Within rev-vdW-DF2, CH3C(C)CH3_ads on ruthenium (10-15) is found to have a shortest adsorbate-to-substrate C–Ru bond distance of 2.04 Å, a shortest adsorbate-to-substrate H–Ru bond distance of 1.89 Å, a longest C-C bond length in the adsorbate of 1.52 Å and an intra-adsorbate C–H bond length of 1.19 Å.